Within AM05, orthorhombic PtNiPd₈ (space group Cmmm) is found to have an electronic DOS in a window of about ±0.4 eV centered on the Fermi energy of 1.612 states/eV per atom, a spin polarisation of the electronic states near the Fermi level of -19.43 % and a max. atomic spin moment ms of 0.866 μ_B.
Within vdW-DF3-opt2, orthorhombic PtSi₂ (space group Pnnm) is found to have an electronic DOS in a window of about ±0.4 eV centered on the Fermi energy of 0.342 states/eV per atom.
Within HSE06, L12 Ir₃Ti (space group Pm-3m) is found to have an electronic DOS in a window of about ±0.4 eV centered on the Fermi energy of 0.534 states/eV per atom.
Within r2SCAN+rVV10, orthorhombic In₂Rh₄Nb₃Ta (space group Amm2) is found to have an electronic DOS in a window of about ±0.4 eV centered on the Fermi energy of 0.773 states/eV per atom.
Within vdW-DF, trigonal Nb₂FeSr₃O₉ (space group P-3m1) is found to have an electronic DOS in a window of about ±0.4 eV centered on the Fermi energy of 0.167 states/eV per atom, a spin polarisation of the electronic states near the Fermi level of -97.30 % and a max. atomic spin moment ms of 3.695 μ_B.
Ca2Cu2Ga (space group C2/m) was studied in HSE06, where its electronic DOS in a window of about ±0.4 eV centered on the Fermi energy equals 0.372 states/eV per atom.
cubic BiCo₄Mn₄Sb₃ (space group P-43m) (on the lattice of Mn4Rh4BiSb3) was studied in PBEsol, where its electronic DOS in a window of about ±0.4 eV centered on the Fermi energy equals 0.852 states/eV per atom, its spin polarisation of the electronic states near the Fermi level equals 49.61 % and its max. atomic spin moment ms equals 3.646 μ_B.
tetragonal CuCo₂Ti₃ (space group P4/mmm) was studied in optPBE-vdW, where its electronic DOS in a window of about ±0.4 eV centered on the Fermi energy equals 1.242 states/eV per atom, its spin polarisation of the electronic states near the Fermi level equals 9.88 % and its max. atomic spin moment ms equals 0.651 μ_B.